Computed values

| formula | symmetry | case | experiment | functional | remark | result |
|---|---|---|---|---|---|---|
| βII-lithium orthovanadate | - | - | - | TASK | - | calculated TASK lowest direct band gap minus fundamental band gap 0.06 eV |
| tin selenohypodiphosphate | Pc, monoclinic | - | - | r2SCAN+rVV10 | - | net magnetic moment μ 0.00 Bohr magnetons per atom |
| Hf4ZrC4 | I4/m | (310) surface | - | r²SCAN | - | γ_surf 2.01 J/m2 |
| (101̄7)-oriented Bi₃YTe₆ surface | R3m, rhombohedral | - | - | r2SCAN+rVV10 | may be polar | γ_surf 0.55 J/m2 |
| AlPtHo | Pnma, orthorhombic | - | - | r²SCAN | - | ħω_p (r²SCAN) 3.66 eV; r2SCAN resistivity of a square wire of width 8 nm at room temperature 41.0 micro-ohm cm; ρph(77 K) from Ziman's formula with r2SCAN 5.82 micro-ohm cm; Drude momentum relaxation time at room temperature calculated with r²SCAN 11.7 fs; phonon-limited TCR at room temperature 0.356 % per K; ρ_max/ρ_min over crystal directions in r2SCAN 2.01 |
| ZnNa₂Br₄ | Pnma, orthorhombic | - | - | HSE06 | - | calculated minimum direct band gap 5.06 eV; calculated band gap with SOC 4.89 eV; density 3.32 g/cc; energy relative to the most stable decomposition products -14 meV atom⁻¹ |
| Ca₃SrO₄ | Pm3̄m, cubic | - | - | r2SCAN0 | without LO-TO splitting | maximum zone-center phonon frequency (no LO-TO splitting) 417 cm-1 |
| In₃Te | R3̄m, rhombohedral | - | - | r2SCAN+rVV10 | - | density 6.81 g/cc; energy relative to the most stable decomposition products 48 meV atom⁻¹; cohesive energy of the solid 2.78 eV per atom; Fermi-level density of states 0.38 per eV per atom |
| Ta₃O₇F | Cmmm, orthorhombic | - | - | r2SCANh | - | electronic contribution to the dielectric constant 4.41; lowest optical phonon frequency ω_opt(Γ) -155 cm-1; ω_max(Γ) with LO–TO splitting 1007 cm-1 |
| ThSrN₂ | R3̄m, rhombohedral | - | - | r²SCAN | - | B0 124 GPa |
| wurtzite GaN | P63mc | - | thermal conductivity 2.4 W/(cm K) | Boltzmann equation in r2SCAN | - | ratio of coherence conductivity κc to total lattice thermal conductivity κL at room temperature (BTE with the r2SCAN functional) 0.02 %; highest-to-lowest directional ratio of lattice thermal conductivity κl at room temperature obtained by solving the BTE with r2SCAN force constants 1.01; lattice thermal conductivity along the least conductive direction at room temperature (r2SCAN) 230 W m⁻¹ K⁻¹; average phonon broadening relative to mode frequency at room temperature from the BTE with the r2SCAN functional 0.17 %; BTE-calculated mean phonon thermal conductivity κph at room temperature using the r²SCAN functional 230.30 W m⁻¹ K⁻¹ |
| Ta₂Te | P4/nmm, tetragonal | - | - | Eliashberg theory (on r2SCAN's linear response, with PBEsol's spin-orbit correction) | - | Sommerfeld constant from r2SCAN with any spin-orbit coupling correction included 11.59 mJ/(mol K²); superconducting transition temperature from anisotropic Eliashberg theory in r2SCAN, including any correction for spin-orbit coupling 6.3 K; λe-ph 0.88; isotropic Migdal–Eliashberg critical temperature 6.1 K; r2SCAN pairing gap variation over the Fermi surface, with spin-orbit correction if any 27 %; clean-limit London penetration depth (r2SCAN, with any spin-orbit correction) 123 nm |
| TiNi7 | P4/mmm | - | - | Meep, on r2SCAN | - | polarization extinction ratio (PER) of the wire grid at 193 nm 11.0 dB; wire-grid polarizer transmittance at 193 nm 26 % |
| trinickel diarsenide | Ibam, orthorhombic | - | - | r²SCAN | - | volume per atom 13.2 A^3/atom |
| Be₅Te₃Se₂ | I4̄m2, tetragonal | - | - | r2SCAN+rVV10 | - | lattice thermal conductivity along the most conductive direction at room temperature (BTE, r2SCAN) 44.35 W m⁻¹ K⁻¹ |
| sodium hexatitanate | C2/m, monoclinic | - | - | DD-r2SCANH | - | bandgap difference (lowest direct − fundamental, DD-r2SCANH) 0.00 eV |